First-principles data

[r²SCAN] Ni2CoP in Pnma: mean Bader basin volume V_Bader of Co = 10.8 Å³, mean Bader basin volume V_Bader of Ni = 10.4 Å³, mean Bader basin volume V_Bader of P = 12.2 Å³
[r²SCAN] Ca3Al2 in C2/c: mean Bader basin volume V_Bader of Ca = 17.3 Å³, mean Bader basin volume V_Bader of Al = 46.8 Å³
[r²SCAN] NiCoTiSc in F-43m: mean Bader basin volume V_Bader of Sc = 10.1 Å³, mean Bader basin volume V_Bader of Ti = 11.0 Å³, mean Bader basin volume V_Bader of Co = 18.5 Å³, mean Bader basin volume V_Bader of Ni = 18.6 Å³
[r²SCAN] AuYSe2 in Ima2: mean Bader basin volume V_Bader of Y = 15.4 Å³, mean Bader basin volume V_Bader of Au = 23.3 Å³, mean Bader basin volume V_Bader of Se = 28.4 Å³
[r²SCAN] Rh6Ca2B in Fm-3m: mean Bader basin volume V_Bader of Ca = 10.9 Å³, mean Bader basin volume V_Bader of Rh = 17.8 Å³, mean Bader basin volume V_Bader of B = 6.4 Å³
[r²SCAN+U] FeLi2GeO4 in Pmn21: mean Bader basin volume V_Bader of Li = 3.0 Å³, mean Bader basin volume V_Bader of Fe = 11.7 Å³, mean Bader basin volume V_Bader of Ge = 7.8 Å³, mean Bader basin volume V_Bader of O = 15.4 Å³
[r²SCAN] Ag3LiNa2Cl6 in C2/m: mean Bader basin volume V_Bader of Na = 8.9 Å³, mean Bader basin volume V_Bader of Li = 4.0 Å³, mean Bader basin volume V_Bader of Ag = 19.5 Å³, mean Bader basin volume V_Bader of Cl = 28.5 Å³
[r²SCAN+rVV10] Cu2SnTe3 in Cc: mean Bader basin volume V_Bader of Cu = 16.9 Å³, mean Bader basin volume V_Bader of Sn = 26.6 Å³, mean Bader basin volume V_Bader of Te = 36.3 Å³
[r²SCAN+rVV10] NpScNa2Te4 in P2/m: mean Bader basin volume V_Bader of Na = 10.1 Å³, mean Bader basin volume V_Bader of Sc = 12.3 Å³, mean Bader basin volume V_Bader of Np = 23.2 Å³, mean Bader basin volume V_Bader of Te = 47.3 Å³
[r²SCAN] Zn6AuAg5 in Cmmm: mean Bader basin volume V_Bader of Ag = 17.7 Å³, mean Bader basin volume V_Bader of Au = 20.8 Å³, mean Bader basin volume V_Bader of Zn = 12.8 Å³
[r²SCAN+rVV10] VRb2Te2S in P-1: mean Bader basin volume V_Bader of Rb = 30.1 Å³, mean Bader basin volume V_Bader of V = 11.7 Å³, mean Bader basin volume V_Bader of Te = 56.6 Å³, mean Bader basin volume V_Bader of S = 34.8 Å³
[r²SCAN] MgSr2Ge2O7 in P-421m: mean Bader basin volume V_Bader of Sr = 17.5 Å³, mean Bader basin volume V_Bader of Mg = 5.0 Å³, mean Bader basin volume V_Bader of Ge = 8.3 Å³, mean Bader basin volume V_Bader of O = 17.3 Å³
[r²SCAN] V-phase Ni4Nb4Si7: mean Bader basin volume V_Bader of Nb = 14.0 Å³, mean Bader basin volume V_Bader of Ni = 11.6 Å³, mean Bader basin volume V_Bader of Si = 13.4 Å³
[r²SCAN] Cu2Ni7La3 in R-3m: mean Bader basin volume V_Bader of La = 19.6 Å³, mean Bader basin volume V_Bader of Ni = 14.1 Å³, mean Bader basin volume V_Bader of Cu = 13.1 Å³
[r²SCAN+rVV10] KCsPH in P3m1: mean Bader basin volume V_Bader of Cs = 40.9 Å³, mean Bader basin volume V_Bader of K = 24.3 Å³, mean Bader basin volume V_Bader of P = 42.2 Å³, mean Bader basin volume V_Bader of H = 11.3 Å³
[r²SCAN] Mg6Ir2Au in P-3m1: mean Bader basin volume V_Bader of Mg = 6.1 Å³, mean Bader basin volume V_Bader of Ir = 43.3 Å³, mean Bader basin volume V_Bader of Au = 28.9 Å³
[r²SCAN] WLi6N4 in P42/nmc: mean Bader basin volume V_Bader of Li = 3.1 Å³, mean Bader basin volume V_Bader of W = 12.7 Å³, mean Bader basin volume V_Bader of N = 19.2 Å³
[r²SCAN+U] RbCaUBr6 in P-31c: mean Bader basin volume V_Bader of Rb = 30.8 Å³, mean Bader basin volume V_Bader of Ca = 13.9 Å³, mean Bader basin volume V_Bader of U = 23.0 Å³, mean Bader basin volume V_Bader of Br = 45.1 Å³
[r²SCAN] Mg6Rh5Sn in Immm: mean Bader basin volume V_Bader of Mg = 5.3 Å³, mean Bader basin volume V_Bader of Rh = 26.0 Å³, mean Bader basin volume V_Bader of Sn = 25.6 Å³
[r²SCAN] AlInAu14 in Amm2: mean Bader basin volume V_Bader of Au = 18.6 Å³, mean Bader basin volume V_Bader of In = 14.6 Å³, mean Bader basin volume V_Bader of Al = 7.4 Å³
[r²SCAN] Al2Ti3Hf in P-3m1: mean Bader basin volume V_Bader of Hf = 18.8 Å³, mean Bader basin volume V_Bader of Ti = 13.6 Å³, mean Bader basin volume V_Bader of Al = 22.0 Å³
[r²SCAN] Ir2Ni4Fe in C2/m: mean Bader basin volume V_Bader of Fe = 9.4 Å³, mean Bader basin volume V_Bader of Ni = 10.5 Å³, mean Bader basin volume V_Bader of Ir = 16.3 Å³
[r²SCAN] TiCrAgS4 in I212121: mean Bader basin volume V_Bader of Ag = 20.7 Å³, mean Bader basin volume V_Bader of Cr = 10.0 Å³, mean Bader basin volume V_Bader of Ti = 9.1 Å³, mean Bader basin volume V_Bader of S = 23.7 Å³
[r²SCAN] MgHf4SnC2 in P-6m2: mean Bader basin volume V_Bader of Mg = 10.9 Å³, mean Bader basin volume V_Bader of Hf = 18.9 Å³, mean Bader basin volume V_Bader of Sn = 27.3 Å³, mean Bader basin volume V_Bader of C = 14.2 Å³